Calculated properties

formula; symmetry; case; theory; remark; result
AgCu2AsTe4; I-42m, #121; -; DFT (PBEsol); -; cell volume per atom 27.2 Å³/atom
HfNb3S8; C2/m, #12; -; vdW-DF3-opt2; -; cell volume per atom 19.5 Å³/atom
Zr4SbC2As; P-6m2; -; DFT (PBEsol); -; calculated VBM–CBM gap 0.00 eV
Sn2CAs4; Aea2; -; r2SCAN meta-GGA; -; density of states N(E) averaged over approximately EF ± 0.4 eV 0.175 states/eV per atom
Zr2Co; I4/mcm, #140; -; PET-OMat-S (machine-learned potential); -; lowest q = 0 optical phonon frequency ν_opt (minus sign if imaginary) 97.03 cm⁻¹
Y2Se3; Fddd, #70; at the lattice parameters of Y2S3; r2SCAN meta-GGA; without LO-TO splitting; top zone-centre optical mode 256 cm⁻¹
gamma-Mg2GeO4; -; -; PET-OMAD-S (machine-learned potential); -; "average lattice thermal conductivity at 300 K 34.28 W/mK; average κL at 300 K (isotopically pure) 35.91 W/mK"
Ta3VC4; Pm-3m, #221; -; r2SCAN meta-GGA; -; cell volume per atom 10.7 Å³/atom
NbCoMo4; Cmmm; on the lattice of NbWMo4; TM; -; "density of states N(E) averaged over approximately EF ± 0.2 eV 0.963 states/eV per atom; spin polarization near the Fermi level 15.39 %; largest local magnetic moment (spin contribution) 1.666 Bohr magnetons"
Mg4VSbAs6; Cm; -; OFR2; doubtful: it includes the strain energy of another functional's geometry; formation enthalpy -0.26 eV atom⁻¹
CaAg2GeSi; I4mm, #107; -; MACE-MPA-0 (machine-learned potential); -; compression modulus 64 GPa
BaTiP2S8; P-3; -; r2SCAN meta-GGA; -; conduction-band effective mass 1.82 m0
KNaCu2Se2; P-3m1; -; r2SCAN meta-GGA; -; max. Γ phonon freq. (computed cell) 216.2 cm⁻¹
Ba2AuTlO4; P4/mmm, #123; -; HSE06 hybrid DFT; doubtful: it includes the strain energy of another functional's geometry; formation enthalpy -1.58 eV atom⁻¹
Co2NiSi3P6; C2; -; r2SCAN meta-GGA; -; density of states N(E) averaged over approximately EF ± 0.4 eV 0.461 states/eV per atom
ordered Mg0.75Cd0.25O; P3m1, #156; -; vdW-DF3-opt1; -; cell volume per atom 12.9 Å³/atom
Na2HgO2; I4/mmm, #139; under uniaxial strain of -1.5% in the [100] direction; PET-OMAD-S+D3(BJ) (machine-learned potential); -; "average lattice thermal conductivity at 300 K 7.527 W/mK; κL perpendicular to c at 300 K 7.005 W/mK; lattice thermal conductivity in the c direction at 300 K 8.570 W/mK; average κL at 300 K (isotopically pure) 7.578 W/mK"
ordered PbS0.6Se0.4; R-3m, #166; under uniaxial strain of -3% in the [0001] direction; SevenNet-l3i5 (machine-learned potential); without LO-TO splitting; top zone-centre optical mode 223 cm⁻¹
InAu2Bi; Pmmn, #59; -; SevenNet-0 (machine-learned potential); doubtful: it relaxed to a cell whose proportions differ from the given one's by over 8%; cell volume per atom 25.0 Å³/atom
AgInTe2O8; C2/m, #12; +3% (001) biaxial strain; r2SCAN meta-GGA; "doubtful: it relaxed to a cell whose proportions differ from the given one's by over 8%; without LO-TO splitting"; top zone-centre optical mode 831 cm⁻¹
Co3Ge2; R-3m, #166; -; HSE06 hybrid DFT; doubtful: it relaxed to a cell whose proportions differ from the given one's by over 8%; cell volume per atom 14.3 Å³/atom
Ag2HgSiSe4; I-42m, #121; strained +2.25% in shear between [110] and [001]; r2SCAN meta-GGA; -; "strain energy per atom 0.696 meV per atom; τ 0.390 GPa"
KPbSb; P63mc; -; DFT (PBEsol); -; formation enthalpy -0.28 eV atom⁻¹
CaYAsS; R3m, #160; -; r2SCAN meta-GGA; -; conduction-band effective mass 0.31 m0
CdZn4SSe4; I-4m2, #119; -; r2SCAN meta-GGA; -; hole conductivity effective mass (directional harmonic mean) 0.313 m0
Cu3Ag; I4/mmm, #139; -; WC; -; cell volume per atom 12.7 Å³/atom
SrMg5Pd2; Immm, #71; -; SevenNet-0 (machine-learned potential); -; cell volume per atom 23.1 Å³/atom
Y2In2GaN5; R-3m, #166; -1.5% (10-10) biaxial strain; r2SCAN meta-GGA; -; cell volume per atom 12.5 Å³/atom
Li2Cd2PBi; R3m, #160; -; DFT (PBEsol); -; compression modulus 46 GPa
Pd2AuCu3; P4/mmm, #123; -; r2SCAN+SOC; -; density of states N(E) averaged over approximately EF ± 0.2 eV 0.263 states/eV per atom
ZrNiCuSi2; I-4m2, #119; -; MACE-MPA-0 (machine-learned potential); without LO-TO splitting; top zone-centre optical mode 459 cm⁻¹
NbCoPdSi2; I-4m2; -; TM; -; "density of states N(E) averaged over approximately EF ± 0.2 eV 0.566 states/eV per atom; spin polarization near the Fermi level 34.04 %; largest local magnetic moment (spin contribution) 0.401 Bohr magnetons"